Calculated properties

When gaseous AlH3(NCMe) (name: (acetonitrile)trihydridoaluminium) is calculated with PBE0-D3(BJ)//ωB97X-D3(BJ) (remark: not checked against measurements), the vertical IE is 9.42 eV, the IP_ad is 8.32 eV, the adiabatic EA is 0.60 eV and the vertical detachment energy of the anion is 2.06 eV.
We ran PBE0-D3(BJ)//ωB97X-D3(BJ) on the gas-phase dissociation NHMe → CH2=NH + H (parent molecule: methylaminyl radical) (remark: not checked against measurements) and found that its bond dissociation energy at 0 K is 1.45 eV.
When the reaction AlCl2* + F* → Al vacancy + AlFCl2(g) at a top Al atom (originally bonded to 5 F) on amorphous-state AlF₃ (in-plane supercell area: 1.39 nm2) is calculated with RPBE//r2SCAN+rVV10 (remark: not checked against measurements; one site of one small amorphous model), the desorption energy of the volatile etch product is 2.01 eV.
When a free-standing HfO₂ slab (parent phase: monoclinic P21/c, orientation: (100), cation layers: 6) (HF coverage of 2 per 27 Å² on each side) is calculated with one-shot HSE06 on r2SCAN+rVV10 orbitals and geometries (remark: not checked against measurements), the specific surface energy (mean of both faces, relative to the crystal and free HF at 0 K) is -0.72 J m⁻², the E_form from bulk monoclinic P21/c and free molecular HF at 0 K is -204.6 meV per cation and the adsorption energy per HF relative to the bare film (negative if favorable) is -2.164 eV.
When an O atom (bonded to 1 Al at 1.83 Å and 2 Hf at 2.09 to 2.13 Å; 2.8 Å from the defect's centre; 1.7 Å into the amorphous HfO2 from the interface) at an O vacancy (charge 0; 3.1 Å into the amorphous HfO2 from the interface) in a stack of amorphous HfO2 on amorphous Al2O3 is calculated with PBEsol ΔSCF on HSE06 geometries (remark: atoms' shifts narrowly missed their lab check; one small model of the interface), the O 1s CLS vs. mean BE inside defect-free a-HfO₂ is 0.51 eV, the initial-state part of ΔE_B(O 1s) w.r.t. the mean E_B of interior sites in amorphous HfO₂ with the defect absent is 0.26 eV and the core-hole screening part of the oxygen 1s XPS peak shift from the mean position inside the defect-free amorphous HfO₂ layer is 0.25 eV.
When gaseous SiH(NH2)3⁺ (doublet, cation of: triaminosilane) is calculated with ωB97X-D3(BJ), the zero-point vibrational energy is 2.373 eV.
When the Σ7 (0001) twist grain boundary in hcp Re is calculated with PBEsol + Landauer transport (remark: the same calculation in r2SCAN missed its lab check), the AR is 0.565 fΩ m², the mean electron reflection probability is 46.4 % and the conductance per area from the Landauer formula is 0.8212 ×10¹⁵ S/m².
We ran r2SCAN+rVV10 on polar orthorhombic (Pca21) ZrO2 with Ge on 6.25% of the cation sites, with the dopants filling adjacent cation planes in turn, normal to the polar phase's c axis (stress-free, Zr30Ge2O64 cell, single domain, axis 1 the long one and 3 along the polarization as counted from fluorite) (remark: not checked against measurements) and found that its stiffness coefficient C11 is 312 GPa, its stiffness coefficient C22 is 351 GPa, its stiffness coefficient C33 is 389 GPa, its stiffness coefficient C23 is 130 GPa, its stiffness coefficient C13 is 102 GPa and its stiffness coefficient C12 is 119 GPa.
We ran r2SCAN on r2SCAN+rVV10 geometries on a C atom (in C16H41HfN4; bonded to 2 H, N and C; one of 8 alike) of reacted Hf(NEt2)4 (turned into C16H41HfN4 (with H from the slab, on O)) on α-cristobalite SiO₂ (101) with silanol number α_OH = 4.9 nm⁻² (single silanols) (adsorption density 0.61 nm⁻²) (remark: other products may be lower) and found that its C Bader charge (ground state) is 0.41 e, its final-state Bader charge of C, including the core-hole charge is -0.73 e, its core-hole-induced increase in the adsorbate's Bader electron count (overestimates CT) is 0.06 and its range of initial-state C 1s core-level shifts among like atoms (max − min) is 0.90 eV.
When aniline adsorbed on O-covered TiN(111) (1 ML O in the sites the next N layer would occupy), 1/3 of the O carrying H (0.93 nm² periodic slab model) is calculated with transition-state theory on r2SCAN+rVV10 (remark: not checked against measurements), the Arrhenius E_des for intact molecular desorption at 250 °C is 0.81 eV, the log10 A (s⁻¹), molecular desorption, 250 °C is 17.3, the log10 k_des (k_des in s⁻¹) for desorption of the intact molecule at 150 °C is 7.6, the log10 k_des (k_des in s⁻¹) for desorption of the intact molecule at 250 °C is 9.5, the log10 k_des (k_des in s⁻¹) for desorption of the intact molecule at 350 °C is 10.7 and the log10 k_des (k_des in s⁻¹) for desorption of the intact molecule at 450 °C is 11.6.
We ran ωB97M-V//ωB97X-D3(BJ) on the EI fragmentation Ir(SiH₃)(CO) + e⁻ → [CO]⁺ + Ir(SiH₃) + 2e⁻ (gas phase) (remark: not checked against measurements; includes a large, rough spin-orbit shift) and found that its 0 K thermochemical limit for the reaction is 16.38 eV.
We ran r²SCAN on GaN:O (P6₃mc) with [O] = 9.2×10²⁰ cm⁻³ (2.08% of N sites) (neutral dopants on a regular lattice, r2SCAN cell of the dopant-free crystal, SOC off) (remark: not checked against measurements) and found that its doped-to-undoped band velocity ratio at the Fermi surface, corrected for supercell band folding is 0.98, its unfolded spectral weight at the Fermi wave vector k_F is 89 %, its O-derived fraction of the band at the Fermi level E_F is 3.0 % and its band weight on replaced host atom (undoped, at FS) is 1.4 %.
We ran HSE06 on r2SCAN geometries on an In atom (with a share of the trapped electrons; neighbours O at 2.11, 2.21 and 2.39 Å; nearest metal Ga at 2.97 Å; 1.5 Å from the defect) at an O vacancy (charge 0; the missing O was bonded to 1 In, 1 Ga and 2 Zn; nearest metals In at 1.5 Å, Ga at 1.8 Å, Zn at 2.2 Å, Zn at 2.7 Å and Ga at 3.5 Å) in amorphous InGaZnO₄ cooled from the melt at 3 K/ps (remark: such values missed their lab check, which had only other elements; a learned potential made the glass; includes a lasting rearrangement of the glass) and found that its C_Q(¹¹⁵In) is -499 MHz and its EFG tensor asymmetry is 0.42.
When the reaction MoO2Br2* → MoOBr2* + O* on Mo(321) is calculated with rev-vdW-DF2 (remark: it probably has a faster way to split; further bonds break past the saddle), the molybdenum-oxygen distance in the activated complex (bond being broken) is 2.43 Å, the abs(ν_imag) at the TS, rigid slab is 108 1/cm, the transition-state net Bader charge of the adsorbate is -2.40 e and the ZPE correction to E_a,fwd is -0.02 eV.
We ran HSE on interstitial H in amorphous In-Ga-Zn oxide (In:Ga:Zn = 1:3:6) (154-atom sample no. 1, Fermi level at the conduction band minimum, against ½H2) (remark: a learned potential made the glass; not checked against measurements) and found that its formation energy of the energetically most favourable site, charge +1 is -0.88 eV, its minimum formation energy across sites in the -1 charge state, excluding non-hydride configurations at -1 is -0.17 eV and its minimum formation energy across sites in the -1 charge state (O–H configuration with two electrons trapped nearby) is -0.48 eV.
We ran LDA on r2SCAN+rVV10 geometries on a free-standing (001) slab of nonpolar orthorhombic (Pbcn) ZrO₂ with 6 cation layers (orientation given for a 5.0 × 5.6 × 5.2 Å bulk cell, each surface carrying 2 adsorbed H₂O per 28 Å²) (remark: not checked against measurements) and found that its parent-crystal ΔE vs. bulk monoclinic (P21/c) is 198.1 meV per cation.
We ran HSE06-D3(BJ)//r2SCAN+rVV10 with a ωB97M-V cluster correction on the etch step (*Si)3SiF + H2O(g) → (*Si)3Si(OH) + HF(g) (H2O replacing F) on (111)-oriented silicon in which every top surface atom carries one F atom (lateral cell size: 1.15 nm²) (remark: r2SCAN+rVV10 missed its lab check on barriers) and found that its energy barrier from the adsorbed reactants to the transition state is 0.99 eV, its energy of the transition state with respect to the infinitely separated reactants is 0.78 eV, its reverse barrier from the adsorbed products is 0.70 eV and its effective activation energy E_a,eff (largest rise from any state to any subsequent state, desorption included) is 0.99 eV.
We ran r2SCAN+rVV10 on a surface W atom (bonded to 10 W, and to O of the adsorbate; level with the adsorbate-free surface's top heavy atom; one of 3 alike) beside adsorbed atomic O on clean W(110) (adsorption density 0.88 nm⁻²) and found that its smallest bonded W–W distance is 2.71 Å, its maximum W–W bond length is 3.16 Å and its r(W_surf–O_ads) is 2.06 Å.
When an O atom (bonded to 4 In; 2.96 Å from the defect) (the lower in coupling of 2 such) at an O vacancy (charge 0; the missing O was bonded to 3 In; nearest metals In at 1.7 Å, In at 2.1 Å, In at 2.1 Å, In at 3.1 Å and In at 3.6 Å) in amorphous In-Ga-Zn-O (In:Ga:Zn = 10:1:1) is calculated with HSE06 on r2SCAN geometries (remark: such values missed their lab check; a learned potential made the glass; the sign means little, as η is near 1), the oxygen-17 quadrupolar coupling C_Q is -1.50 MHz.
We ran ωB97M-V//ωB97X-D3(BJ) on the gas-phase dissociative ionization e⁻ + MgCl(OMe) → MgCl⁺ + OCH3 + 2 e⁻ (remark: not checked against measurements) and found that its 0 K thermochemical limit for the reaction is 11.66 eV.
When CLu₅Si₃ [#193] (geometry optimized at the r²SCAN level) is calculated with LAK, the areal ballistic conductance for transport normal to the (0001) plane is 0.395 ×10¹⁵ S/m², the areal ballistic conductance for transport normal to the (101̄0) plane is 0.175 ×10¹⁵ S/m², the areal ballistic conductance for transport normal to the (112̄0) plane is 0.174 ×10¹⁵ S/m² and the areal ballistic conductance for transport normal to the (101̄1) plane is 0.324 ×10¹⁵ S/m².
We ran scalar-relativistic PBE0 on an isolated pair of neutral Ar and Sb atoms (lowest electronic state found, relative to the separate atoms) (remark: not checked against measurements) and found that its interaction energy at a separation of 0.6 Å is 975.5 eV, its interaction energy at a separation of 0.7 Å is 580.8 eV, its interaction energy at a separation of 0.8 Å is 361.6 eV, its interaction energy at a separation of 0.9 Å is 237.0 eV, its interaction energy at a separation of 1 Å is 160.7 eV and its interaction energy at a separation of 1.1 Å is 111.1 eV.
When Cu₄Hf₃Si₄ [#71] (relaxed using the r2SCAN functional, a the shortest axis and c the longest) is calculated with PBEsol + Boltzmann transport with a constant mean free path (remark: the same calculation in r2SCAN missed its lab check), the Hall carrier concentration n_H at 295 K (from the magnitude of the mean R_H) is 2.53 ×10²² cm⁻³ and the μ_H(295 K) per nm of mean free path is 1.42 cm²/Vs.
We ran optB88-vdW//rev-vdW-DF2 on the reaction Ir(CH2CHCH2)* + O* → Ir(CH2CCH2)* + OH* on Ir(211) (remark: the same calculation in rev-vdW-DF2 missed its lab check) and found that its ΔE‡ from the separately adsorbed reactants is 1.77 eV.